Computed values

formula; symmetry; case; method; result; experimental value
orthorhombic cesium tin chloride (CsSnCl3); Pnma, no. 62; nonmagnetic calculation; r2SCAN+rVV10; "ρ 3.56 g cm⁻³; energy of cohesion 3.34 eV per atom"; CsSnCl3 (monoclinic, P21/c): density = 3.45 g/cm³ (single crystal, directly measured density)
monoclinic Cr2TiO5; Cc, no. 9; -; r2SCAN+rVV10; ΔHf -2.80 eV per atom; -